First-principles data

According to rev-vdW-DF2, the surface reaction CH3CH2CH2C_ads → CH3CH2CHC_ads + H_ads on single-crystal Ru(10-11) has a breaking C-H bond distance at the TS of 1.67 Å, a transition-state imaginary-mode wavenumber with immobile slab atoms, sign dropped of 763 1/cm, a net adsorbate charge at the transition state from Bader analysis of -0.56 e and a zero-point vibrational energy correction to the forward reaction barrier of -0.13 eV.

According to rev-vdW-DF2, the reaction CH2C(O)O* → CHC(O)O* + H* on Mo(110) has a breaking C-H bond distance at the TS of 1.62 Å, a transition-state imaginary-mode wavenumber with immobile slab atoms, sign dropped of 1015 1/cm, a net adsorbate charge at the transition state from Bader analysis of -1.49 e and a zero-point vibrational energy correction to the forward reaction barrier of -0.21 eV.

At the rev-vdW-DF2 level, the reaction cyclo[CH2CH2CH2CHCH2CH2CHCH]* → cod* + H* on Rh(111) (cod: 1,5-cyclooctadiene) shows a breaking C-H bond distance at the TS of 1.19 Å, a transition-state imaginary-mode wavenumber with immobile slab atoms, sign dropped of 132 1/cm, a net adsorbate charge at the transition state from Bader analysis of -0.03 e and a zero-point vibrational energy correction to the forward reaction barrier of -0.03 eV.